[hybrid DFT (HSE06)] KAuO in I4/mmm: calculated band gap = 2.77 eV
[hybrid DFT (HSE06)] Mg5Zn14AlO(OH)20F19 in P1: calculated band gap = 4.85 eV
[hybrid DFT (HSE06)] Ca3Ga4O9 in Cmm2: calculated band gap = 4.44 eV
[r2SCAN+D4] Sc2TaS6 in P-31m: calculated band gap = 0.00 eV